Calculated properties

* Mg2NbN3 [C2/c]: HSE06 calculated direct band gap 1.72 eV
* Hg1 S3 Se1 [P3_1]: r2SCAN net magnetic moment μ 0.0 μ_B/atom
* copper scandium oxide (Cu3ScO3) [P-1]: r2SCAN calculated direct band gap 0.96 eV
* intermetallic Fe5Al4 [I4/mmm]: r2SCAN ρ 5.53 g/cm³, energy above the convex hull of competing phases 71 meV atom⁻¹, energy of cohesion 4.36 eV per atom, DOS(E_F) 0.49 per eV per atom
* Zr3OsB4 [Pmmm], element: B: r2SCAN, with a core hole site-averaged boron 1s XPS binding energy calculated with a core hole 187.44 eV, range of B 1s core-level binding energies across sites 0.14 eV
* Ba8 Cu1 O24 W3 Y4 [I4/mmm]: r2SCAN+U stabilization energy of the most stable spin configuration found, collinear or not, relative to the trial's own configuration 0.0 meV per magnetic atom, energy gain of noncollinear order at fixed geometry 0.0 meV per magnetic atom, noncollinear (NCL) energy gain ΔE vs. the lowest collinear (CL) state 0.0 meV per magnetic atom, noncoplanar stabilization energy relative to the most stable coplanar or collinear spin configuration 0.0 meV per magnetic atom, energy of the FM state above the lowest magnetic order (collinear or noncollinear) 8 meV per magnetic atom, net magnetization μ₀M with unconstrained spin directions 0.00 T
* B2 O6 S1 [C2]: HSE06 net magnetic moment μ 0.0 μ_B/atom
* lutetium cadmium tin oxide (Lu6CdSnO12) [R3]: r2SCAN rigidity modulus 72 GPa, Young modulus 188 GPa
* barium magnesium vanadium fluoride (BaMgVF6) [P2/m]: r2SCAN+U enthalpy of formation -3.6 eV per atom
* niobium arsenide (NbAs2) [C2/m], compare: mixture: LDA against the same mixture relaxed again E(compound) − E(competing-phase mixture) in DFT-LDA -89 meV atom⁻¹
* CrRhSn2 [P4/mmm]: r2SCAN cell volume per atom 18 Å³ per atom
* gallium boride (GaB) [P-1]: r2SCAN cell volume per atom 13 Å³ per atom